| crystal | space group | theory | ΔHf [eV/atom] |
|---|---|---|---|
| InGeTe3 | R-3 | rVV10 | -0.16 |